Calculated properties

r2SCAN meta-GGA run on MgFeGa (I4/mmm) finished: largest atomic moment = 2.78 μB, magnetisation = 0.61 T, size of the spin polarisation at Fermi level = 21 %, lead of parallel spins over the best other order = 13 meV per magnetic atom
r2SCAN meta-GGA run on KCu₂Cl₄F (P4/mmm) finished: largest atomic moment = 0.60 μB, magnetisation = 0.00 T, size of the spin polarisation at Fermi level = 0.00 %, lead of parallel spins over the best other order = -44 meV per magnetic atom
r2SCAN meta-GGA run on Co₂IrSn (P3̄) (remark: the magnetic order is undecided) finished: largest atomic moment = 1.93 μB, magnetisation = 0.72 T, size of the spin polarisation at Fermi level = 32 %, lead of parallel spins over the best other order = 0.0 meV per magnetic atom
r2SCAN meta-GGA run on Y₂CoTi₂N₅ (Cm) finished: largest atomic moment = 1.99 μB, magnetisation = 0.00 T, size of the spin polarisation at Fermi level = 0.00 %, lead of parallel spins over the best other order = -17 meV per magnetic atom
r2SCAN meta-GGA run on SrScCoRuAg (P3m1) (remark: the magnetic order is undecided) finished: largest atomic moment = 1.69 μB, magnetisation = 0.13 T, size of the spin polarisation at Fermi level = 29 %, lead of parallel spins over the best other order = 1 meV per magnetic atom
r2SCAN meta-GGA run on Mn₂Al₉ (C2/m) finished: largest atomic moment = 2.27 μB, magnetisation = 0.00 T, size of the spin polarisation at Fermi level = 0.00 %, lead of parallel spins over the best other order = -99 meV per magnetic atom
r2SCAN meta-GGA run on MgCoMnAlO6 (R-3) finished: largest atomic moment = 2.57 μB, magnetisation = 0.00 T, lead of parallel spins over the best other order = -35 meV per magnetic atom
r2SCAN+rVV10 run on NiVTeS3 (P2/m) (remark: the magnetic order is undecided) finished: largest atomic moment = 0.71 μB, magnetisation = 0.03 T, size of the spin polarisation at Fermi level = 53 %, lead of parallel spins over the best other order = -1 meV per magnetic atom
r2SCAN meta-GGA run on Ti₄Si (Pbcm) (remark: the magnetic order is undecided) finished: largest atomic moment = 0.45 μB, magnetisation = 0.00 T, size of the spin polarisation at Fermi level = 0.00 %
r2SCAN meta-GGA run on Ga₂V₅S₈ (P1) finished: largest atomic moment = 1.91 μB, magnetisation = 0.00 T, size of the spin polarisation at Fermi level = 0.00 %, lead of parallel spins over the best other order = -68 meV per magnetic atom
r2SCAN+U run on MoOF (Pmn2₁) finished: largest atomic moment = 1.63 μB, magnetisation = 0.00 T, lead of parallel spins over the best other order = -37 meV per magnetic atom
r2SCAN+U+rVV10 run on Ta₂MoO₇ (C2/c) (remark: the magnetic order is undecided) finished: largest atomic moment = 1.18 μB, magnetisation = 0.20 T, lead of parallel spins over the best other order = 0.0 meV per magnetic atom
r2SCAN meta-GGA run on Mn₂Fe₂Rh₂AlB₂ (Cmmm) finished: largest atomic moment = 3.47 μB, magnetisation = 1.32 T, size of the spin polarisation at Fermi level = 83 %, lead of parallel spins over the best other order = 18 meV per magnetic atom
r2SCAN meta-GGA run on Mn₃Sc₄In₆Al₁₁O₃₆ (P321) (remark: the magnetic order is undecided) finished: largest atomic moment = 3.07 μB, magnetisation = 0.07 T, lead of parallel spins over the best other order = -178 meV per magnetic atom
r2SCAN meta-GGA run on Sc₂Re (Pm) (remark: the magnetic order is undecided) finished: largest atomic moment = 0.50 μB, magnetisation = 0.17 T, size of the spin polarisation at Fermi level = 3 %, lead of parallel spins over the best other order = 0.0 meV per magnetic atom
DFT (PBEsol) run on CoPdGe (Cmcm) finished: largest atomic moment = 1.05 μB, magnetisation = 0.00 T, size of the spin polarisation at Fermi level = 0.00 %, lead of parallel spins over the best other order = -17 meV per magnetic atom
r2SCAN+rVV10 run on CsLiMn₂P₂ (P4/nmm) finished: largest atomic moment = 3.83 μB, magnetisation = 0.00 T, lead of parallel spins over the best other order = -493 meV per magnetic atom
r2SCAN meta-GGA run on Ru₂CrSi (Fm3̄m) finished: largest atomic moment = 2.24 μB, magnetisation = 0.00 T, lead of parallel spins over the best other order = -71 meV per magnetic atom
r2SCAN+rVV10 run on NiFeAl2S5 (Cm) (remark: the magnetic order is undecided) finished: largest atomic moment = 3.28 μB, magnetisation = 0.07 T, size of the spin polarisation at Fermi level = 13 %
r2SCAN meta-GGA run on CoGe (P2₁/c) finished: largest atomic moment = 0.59 μB, magnetisation = 0.00 T, size of the spin polarisation at Fermi level = 0.00 %, lead of parallel spins over the best other order = -6 meV per magnetic atom
r2SCAN meta-GGA run on Pt2Au2IrO5 (Pm) (remark: the magnetic order is undecided) finished: largest atomic moment = 0.23 μB, magnetisation = 0.01 T, size of the spin polarisation at Fermi level = 0.00 %, lead of parallel spins over the best other order = -3 meV per magnetic atom
r2SCAN meta-GGA run on SrCoPd (P21/m) (remark: the magnetic order is undecided) finished: largest atomic moment = 2.09 μB, magnetisation = 0.34 T, size of the spin polarisation at Fermi level = 44 %, lead of parallel spins over the best other order = 0.0 meV per magnetic atom
r2SCAN+U+rVV10 run on TiTa₂O₆ (P4₂/mnm) finished: largest atomic moment = 1.12 μB, magnetisation = 0.00 T, lead of parallel spins over the best other order = -15 meV per magnetic atom
r2SCAN meta-GGA run on SrFeAsO (P21/m) finished: largest atomic moment = 3.62 μB, magnetisation = 0.00 T, lead of parallel spins over the best other order = -252 meV per magnetic atom